| formula | space group | system | theory | remark | result | experiment |
|---|---|---|---|---|---|---|
| monoclinic Ba₂SbSiAs | P2₁/m, monoclinic | - | PET-OMat-S (machine-learned potential) | - | modulus of rigidity (Hill average) 8.52 GPa; VRH Young's modulus 23.08 GPa; ν (Hill average) 0.355; isotropic aggregate VP 2.859 km s⁻¹; vt (polycrystal) 1.356 km s⁻¹; θD from elastic constants 137.8 K | - |
| monoclinic SbAs | C2/c, monoclinic | - | r2SCAN+D3(BJ) | - | theoretical density 6.142 g/cm^3; mean nearest-neighbour (NN) spacing 2.608 Å; lattice constant a 9.001 Å; b lattice parameter 8.012 Å; c-axis lattice parameter 7.050 Å; cell angle beta (conventional cell) 123.2 ° | SbAs (allemontite, R-3m): density 6 g/cm³ |
| monoclinic Mg₈TiSi₃O₁₆ | Pm, monoclinic | - | DFT-HSE06 | - | calculated direct gap Eg,dir 6.467 eV | - |
| trigonal SrScIr₂Ga₂ | P3̄m1, trigonal | - | r2SCAN+rVV10 | - | density of states within about 0.2 eV of the Fermi energy 0.307 states/eV per atom | - |
| Fe2Pt2PdNi2 | C2/m | +1% uniaxial strain along [001], other dimensions held | BEEF-vdW | - | density of states within about 0.2 eV of the Fermi energy 0.851 states/eV per atom; spin polarization near the Fermi level -61.99 %; max. atomic spin moment ms 2.892 μB | - |
| orthorhombic Lu₄CTe₃ | Cmmm, orthorhombic | - | DFT-r2SCAN | - | density of states within about 0.2 eV of the Fermi energy 0.299 states/eV per atom | - |
| orthorhombic N | C222₁, orthorhombic | at p = 1.5 GPa | PBEsol+D3 | doubtful: it relaxed to a cell whose proportions differ from the given one's by over 8% | V/N 15.7 Å³/atom | - |
| monoclinic C₉H₆CrO₃ | P2₁/m, monoclinic | - | DD-RSH-CAM | - | calculated direct gap Eg,dir 6.193 eV | - |
| trigonal BaSrZn₂Sn₂ | P3̄m1, trigonal | - | MACE-MPA-0 (machine-learned potential) | - | C44 26.20 GPa; ν (Hill average) 0.239; isotropic aggregate VP 3.346 km s⁻¹; vt (polycrystal) 1.960 km s⁻¹; θD from elastic constants 208.1 K | - |
| Cd2HgZnS4 | R3m | - | DFT-HSE06 | - | ΔHf -0.64 eV atom⁻¹ | - |
| tetragonal Ba₅Bi₂OS | P4/mmm, tetragonal | - | DFT-r2SCAN | - | V/N 37.5 Å³/atom | - |
| tetragonal BaRhIrSn₂ | I4̄m2, tetragonal | +2.4% biaxial strain parallel to (100) | SCAN | - | density of states within about 0.2 eV of the Fermi energy 0.345 states/eV per atom | - |